Within r2SCAN+rVV10, layered hexagonal (held flat) GaN with Sc on 33.3% of the cation sites (clamped to the wurtzite phase's (0001) plane at -3% biaxial strain, one quasi-random Ga32Sc16N48 cell) (remark: not checked against measurements) is found to have an energy relative to the wurtzite film of 505.1 meV per formula unit.
Within r2SCAN+rVV10, a freestanding HfO2 membrane with (010) faces and 6 cation layers, derived from the monoclinic P21/c polymorph (26 Å² surface cell, 1 HCl added to each of the top and bottom faces) (remark: not checked against measurements) is found to have an ECN of cation layer 1 from each surface, averaged over the two sides of 6.1, an ECN of cation layer 2 from each surface, averaged over the two sides of 6.7 and an ECN of cation layer 3 from each surface, averaged over the two sides of 6.7.